{"compound": "silicon", "system": "substitutional Ga next to substitutional Ga (GaSi–GaSi), charge -1, spin 1/2, about D3d symmetry, nucleus: Si with 4 Si at 2.35 to 2.36 Å, 5.87 Å from the atom with the most spin, mean of 6 alike", "method": "PBEsol on HSE06 geometries", "spin-up minus spin-down electron count in the atom's Voronoi cell [electrons]": 0.013}
{"compound": "gas-phase dissociative electron attachment e⁻ + Ta(NtBu)(NMe2) → Ta(NtBu) + NMe2⁻", "method": "r2SCAN-D4//ωB97X-D3(BJ)", "remark": "not checked against measurements", "0 K thermochemical threshold energy [eV]": 3.35}
{"compound": "Hf₀.₂₅Zr₀.₇₅O₂, polar orthorhombic Pca21 structure, O sublattice 4.69% vacant with no charge compensation", "system": "zero stress, single Zr₂₄Hf₈O₆₁ SQS, single domain, axis 1 ∥ long axis, axis 3 ∥ P (fluorite reference)", "method": "DFT-PBEsol", "remark": "not checked against measurements", "piezoelectric stress constant e33 [C/m2]": -2.03, "piezoelectric stress constant e31 [C/m2]": -1.29, "piezoelectric stress constant e32 [C/m2]": -1.59, "piezoelectric stress constant e15 [C/m2]": -0.21, "piezoelectric stress constant e24 [C/m2]": 0.73}
{"compound": "amorphous In-Ga-Zn oxide (In:Ga:Zn = 3:1:2)", "system": "12 Ga atoms, defect-free, quenched sample 7", "method": "DFT-r2SCAN", "remark": "not checked against measurements; a learned potential made the glass", "average initial-state Ga 1s binding energy shift of the 9 atoms coordinated by 4 O, relative to the average over all Ga atoms [eV]": 0.01, "average initial-state Ga 1s binding energy shift of the 3 atoms coordinated by 5 O, relative to the average over all Ga atoms [eV]": -0.02}
{"compound": "GaF3(01-12) at its fivefold site", "system": "ligand transfer F* + BCl3 → Cl* + BFCl2, which hands Cl to a top Ga atom (originally bonded to 5 F), 2.01 nm² cell", "method": "HSE06-D3(BJ)//r2SCAN+rVV10", "remark": "not checked against measurements", "adsorption energy before reaction (negative if bound) [eV]": -1.03, "reaction energy to the adsorbed products, referenced to the separated reactants, excluding desorption [eV]": -0.87}
{"compound": "beta-ditantalum nitride", "system": "r2SCAN lattice parameters and atomic positions", "method": "DFT-HSE06", "ρλ along the a axis at constant λ [×10⁻¹⁶ Ω m²]": 25.6, "ρλ along the c axis at constant λ [×10⁻¹⁶ Ω m²]": 10.5, "ρ×λ figure of merit (constant mean free path, from the isotropic average of the conductivity tensor) [×10⁻¹⁶ Ω m²]": 17.3}
{"compound": "amorphous multicomponent oxide with In, Ga and Zn cations in a mole ratio of 4:2:3", "system": "Zn atom (bonded to 4 O; 3.13 Å from the defect) at an O vacancy (charge +2; the missing O was bonded to 2 In, 1 Ga and 1 Zn; nearest metals Zn at 2.0 Å, In at 2.2 Å, Ga at 2.3 Å, In at 2.6 Å and Zn at 3.1 Å)", "method": "DFT-r2SCAN", "remark": "such values missed their lab check; a learned potential made the glass", "⁶⁷Zn quadrupolar coupling constant C_Q [MHz]": -15.7, "quadrupole asymmetry parameter η": 0.80}
{"compound": "Si(CH₃)(OC(CH₃)(CHC(CH₃)(O)))* on Mo(110)", "method": "rev-vdW-DF2", "smallest bond length between Si of the adsorbate and Mo of the surface [Å]": 2.46, "smallest bond length between O of the adsorbate and Mo of the surface [Å]": 2.11, "smallest bond length between C of the adsorbate and Mo of the surface [Å]": 2.22, "carbon–silicon bond length in the adsorbate [Å]": 1.88, "silicon–oxygen bond length in the adsorbate [Å]": 1.90, "d_max(O-C) within the adsorbate [Å]": 1.47}
{"compound": "amorphous Al₂O₃ capped with amorphous HfO₂", "system": "Hf atom (bonded to 1 H at 1.98 Å and 6 O at 2.03 to 2.30 Å; bonded to the added H; 5.7 Å into the amorphous HfO2 from the interface) at interstitial H (charge -1; 4.2 Å into the amorphous HfO2 from the interface) in a stack", "method": "DFT-HSE06", "remark": "one small model of the interface; includes a wider rearrangement of the stack", "hafnium partial atomic charge (IAO scheme, ground state) [e]": 1.42}
{"compound": "4H-silicon carbide", "system": "W at the Si position (WSi), 4H, Si(k) site, neutral charge state, 2 unpaired electrons", "method": "r2SCAN + T-matrix", "remark": "not checked against measurements; leaves out scattering by the defect's spin or reorientation", "resonant frequency of phonon–defect scattering [THz]": 2.8}
{"compound": "gas-phase reaction [MoBr4]2 → 2 MoBr4", "method": "ωB97M-V//PBE0-D3(BJ)", "remark": "not checked against measurements; a ground state's spin is unsure", "heat of dissociation at 298 K [kJ mol⁻¹]": 44.6, "reaction free energy at 298 K and 1 bar [kJ mol⁻¹]": -6, "reaction free energy at 500 K and 1 bar [kJ mol⁻¹]": -43, "reaction free energy at 700 K and 1 bar [kJ mol⁻¹]": -78}
{"compound": "Sc-doped wurtzite GaN with Sc on 41.7% of cation sites", "system": "(0001) layer under equibiaxial strain of -3%, one Ga₂₈Sc₂₀N₄₈ special quasi-random cell, domain-wall-free polarity inversion through the h-BN-like layered structure", "method": "DFT-PBEsol", "c-axis spontaneous polarization, half the polarization change on switching [μC cm⁻²]": 127.6}